Simulation summary

Calculations on the 197Au Mössbauer spectrum of La3FeAu [C2/m] with DFT (r2SCAN) yield a QS(Au) of -2.42 mm/s, a V_zz(Au) of -22.5 ×10²¹ V/m² and an asymmetry parameter of the electric field gradient at Au of 0.29.
Calculations on the 193Ir Mössbauer spectrum of Ca₄IrGa₃ [Pmm2, no. 25] with DFT (r2SCAN) yield a QS(Ir) of -2.77 mm/s, a V_zz(Ir) of -16.1 ×10²¹ V/m² and an asymmetry parameter of the electric field gradient at Ir of 0.87.
With DFT (r2SCAN), we obtain for BaAuGa₂Ge [I4mm, no. 107] a magnitude of the Au quadrupole coupling constant of 72.5 MHz and a highest nuclear quadrupole resonance frequency of gold of 36.3 MHz.
With DFT (r2SCAN), we obtain for SrZnPu2N4 [Cmcm] a N 2p orbital occupancy per atom of 4.1 and a N 2p-band center vs. VBM (occupied states) of -2.80 eV.
Calculations on holes in RbKS [Pnma, no. 62] with r²SCAN+SOC yield a maximum power factor per unit relaxation time (PF/τ) at 300 K of 6.4 ×10¹⁰ W/(m K² s), a maximum power factor per unit relaxation time (PF/τ) at 600 K of 10 ×10¹⁰ W/(m K² s) and a maximum power factor per unit relaxation time (PF/τ) at 900 K of 11 ×10¹⁰ W/(m K² s).
Calculations on the 197Au Mössbauer spectrum of LaAuSnS [R-3m] with r²SCAN+rVV10 yield a QS(Au) of 0.61 mm/s, a V_zz(Au) of 5.74 ×10²¹ V/m² and an asymmetry parameter of the electric field gradient at Au of 0.00.
Calculations on Mn₄Co₃ [R3̄, no. 148] with r²SCAN+SOC yield a magnetocrystalline anisotropy coefficient of -0.025 MJ/m³ and a magneto-crystalline anisotropy energy E_MCA of -0.0019 meV per magnetic atom.
Calculations on Zn₃In₂Se₆ [R3, no. 146] with r²SCAN+rVV10 and r²SCAN yield a m* (hole polaron) of 0.81 m₀.
Calculations on Sr₂LuNbO₆ [P2₁/c, no. 14] with DFT (r2SCAN) yield a polaron effective mass m*_p (electron) of 1.9 m₀.
With DFT (r2SCAN), we obtain for EuIr2Si2 [I4/mmm] a magnitude of the Ir quadrupole coupling constant of 8.64 MHz and a highest nuclear quadrupole resonance frequency of iridium of 4.45 MHz.
With r²SCAN shifted to the HSE06 gap, we obtain for In2F3 [P-1] an α_dir(589 nm) of 28 per μm.
With DFT (r2SCAN), we obtain for LaO(O₂) [Cmcm, no. 63] an rms displacement of La along the a axis at 298 K of 0.071 angstrom, an rms displacement of La along the b axis at 298 K of 0.081 angstrom, a r.m.s. amplitude of thermal vibration of La along the c-axis at T = 298 K of 0.072 angstrom, an rms displacement of O along the a axis at 298 K of 0.110 angstrom, an rms displacement of O along the b axis at 298 K of 0.113 angstrom and a r.m.s. amplitude of thermal vibration of O along the c-axis at T = 298 K of 0.096 angstrom.
Calculations on Ti₃TaPd₂ [P4/mmm, no. 123] with r²SCAN+SOC yield a magnetocrystalline anisotropy coefficient of 0.67 MJ/m³ and a magneto-crystalline anisotropy energy E_MCA of 0.41 meV per magnetic atom.
With r²SCAN+SOC, we obtain for Ni₃Rh₇ [C2/m, no. 12] a magnetocrystalline anisotropy coefficient of 0.45 MJ/m³, a magneto-crystalline anisotropy energy E_MCA of 0.036 meV per magnetic atom, a μ₀H_a of 1.9 T, a magnetic hardness parameter κ of 1.25 and an upper limit of the energy product of 71 kJ/m³.
With DFT (r2SCAN), we obtain for Ba₂IrPt₃Sb₄ [P4̄m2, no. 115] a V_zz(Ir) of 3.04 ×10²¹ V/m² and an asymmetry parameter of the electric field gradient at Ir of 0.00.
With r²SCAN+SOC, we obtain for VCoAl [Cmcm, no. 63] an orbital contribution to the Co magnetic moment with spins oriented along the a axis of 0.026 μB and an orbital moment of Co for c-axis magnetisation of 0.028 μB.